Simulation summary

crystal & symmetry & functional & formation energy [eV per atom] \\
\hline
ZrZnLa$_{2}$O$_{6}$ & Fm-3m & DFT-PBEsol & -2.93 \\
BiLi$_{2}$SbTe$_{4}$ & Pmma & DFT-r2SCAN & -0.48 \\